DFT results

Compound & System & Functional & Remark & Result \\
\hline
amorphous InGaZnO4 (a-InGaZnO4) & Zn atom (neighbours O at 1.96, 1.96 and 1.99 Å; H at 1.60 Å; nearest metal Ga at 2.91 Å; 1.6 Å from the defect) at an O vacancy holding two H (charge 0; as two H on metals; the missing O was bonded to 3 In and 1 Zn; nearest metals Zn at 1.9 Å, In at 2.2 Å, In at 2.2 Å, In at 2.3 Å and Zn at 3.0 Å) & HSE06 on r2SCAN geometries & such values missed their lab check; a learned potential made the glass & quadrupole coupling C_Q of ⁶⁷Zn -12.9 MHz; field-gradient asymmetry η 0.60 \\
amorphous GaZnO_x (Ga/Zn = 1/2) & Zn atom (bonded to 4 O; 2.52 Å from the defect) at an O vacancy holding one H (charge +1; as H on metal; the missing O was bonded to 4 Zn; nearest metals Zn at 1.8 Å, Zn at 2.0 Å, Zn at 2.5 Å, Zn at 3.0 Å and Ga at 3.0 Å) & LAK on r2SCAN geometries & such values missed their lab check; a learned potential made the glass & quadrupole coupling C_Q of ⁶⁷Zn 33.0 MHz \\
amorphous mixed oxide of indium, gallium and zinc in the atomic proportions 1:3:6 & Zn atom (bonded to 4 O; 2.51 Å from the defect) at interstitial H (charge +1; as a hydroxyl; nearest metals Zn at 2.5 Å, Zn at 2.5 Å, In at 2.7 Å, Ga at 2.9 Å and Zn at 3.0 Å) & HSE06 on r2SCAN geometries & such values missed their lab check; a learned potential made the glass; the structure isn't a minimum in HSE06 & quadrupole coupling C_Q of ⁶⁷Zn 31.2 MHz \\
amorphous InZnO_x (In/Zn = 1/3) & Zn atom (bonded to 4 O; to 5 O without the defect; 3.18 Å from the defect) at interstitial H (charge -1; as H on metal; nearest metals Zn at 1.6 Å, Zn at 1.9 Å, In at 2.7 Å, Zn at 2.9 Å and Zn at 2.9 Å) & HSE06 on r2SCAN geometries & such values missed their lab check; a learned potential made the glass; usually not the lowest form at this charge; includes a lasting rearrangement of the glass & quadrupole coupling C_Q of ⁶⁷Zn 18.2 MHz \\
amorphous mixed oxide of indium, gallium and zinc in the atomic proportions 1:1:4 & Zn atom (bonded to 4 O at 1.94 to 1.99 Å) (the higher in coupling of 2 such), defect-free, quenched sample 3 & LAK on r2SCAN geometries & such values missed their lab check; a learned potential made the glass & quadrupole coupling C_Q of ⁶⁷Zn 15.9 MHz \\
amorphous InZnO_x (In/Zn = 1/2) & Zn atom (bonded to 4 O at 1.95 to 1.99 Å), defect-free, quenched sample 1 & r2SCAN with semicore states & such values missed their lab check; a learned potential made the glass & quadrupole coupling C_Q of ⁶⁷Zn 6.8 MHz \\
amorphous In-Ga-Zn oxide (In:Ga:Zn = 2:1:1) & Zn atom (bonded to 4 O; 2.76 Å from the defect) at an O vacancy (charge +2; the missing O was bonded to 1 In, 1 Ga and 2 Zn; nearest metals Zn at 1.9 Å, In at 2.4 Å, Zn at 2.8 Å, Ga at 2.8 Å and Ga at 3.6 Å) & DFT (r2SCAN) & such values missed their lab check; a learned potential made the glass; includes a lasting rearrangement of the glass & quadrupole coupling C_Q of ⁶⁷Zn 26.5 MHz; field-gradient asymmetry η 0.66 \\
amorphous In-Ga-Zn oxide (In:Ga:Zn = 1:2:1) & Zn atom (bonded to 4 O at 1.86 to 2.15 Å), defect-free, quenched sample 3 & LAK on r2SCAN geometries & such values missed their lab check; a learned potential made the glass; the sign means little, as η is near 1 & quadrupole coupling C_Q of ⁶⁷Zn -41.0 MHz \\
amorphous InZnO_x (In/Zn = 1/1) & Zn atom (neighbours O at 1.82, 1.85 and 1.91 Å; nearest metal Zn at 2.94 Å; 3.29 Å from the defect) at an O vacancy (charge +2; the missing O was bonded to 3 In and 1 Zn; nearest metals Zn at 2.1 Å, In at 2.4 Å, In at 2.6 Å, In at 2.7 Å and Zn at 2.8 Å) & DFT (r2SCAN) & such values missed their lab check; a learned potential made the glass & quadrupole coupling C_Q of ⁶⁷Zn 54.9 MHz; field-gradient asymmetry η 0.48 \\
amorphous mixed oxide of indium, gallium and zinc in the atomic proportions 4:2:3 & Zn atom (bonded to 5 O at 1.96 to 2.10 Å), defect-free, quenched sample 4 & HSE06 on r2SCAN geometries & such values missed their lab check; a learned potential made the glass & quadrupole coupling C_Q of ⁶⁷Zn 19.3 MHz \\
amorphous InZnO_x (In/Zn = 1/5) & Zn atom (neighbours O at 1.92, 2.00 and 2.06 Å; H at 1.63 Å; nearest metal Zn at 2.58 Å; 1.63 Å from the defect) at an O vacancy holding one H (charge +1; as H on metal; the missing O was bonded to 4 Zn; nearest metals Zn at 1.9 Å, Zn at 2.0 Å, Zn at 2.0 Å, Zn at 2.8 Å and Zn at 3.1 Å) & HSE06 on r2SCAN geometries & such values missed their lab check; a learned potential made the glass & quadrupole coupling C_Q of ⁶⁷Zn 18.2 MHz; field-gradient asymmetry η 0.31 \\
amorphous In-Ga-Zn oxide (In:Ga:Zn = 1:1:2) & Zn atom (bonded to 4 O; 3.88 Å from the defect) at an O vacancy holding one H (charge -1; as H on metal; the missing O was bonded to 1 Ga and 2 Zn; nearest metals Zn at 1.6 Å, Zn at 1.9 Å, Ga at 2.0 Å, Zn at 2.9 Å and Ga at 3.3 Å) & LAK on r2SCAN geometries & such values missed their lab check; a learned potential made the glass; it may ionize in a larger cell; metals trap two of the electrons, and in HSE06 such forms are almost never as stable as charge +1 & quadrupole coupling C_Q of ⁶⁷Zn -13.2 MHz \\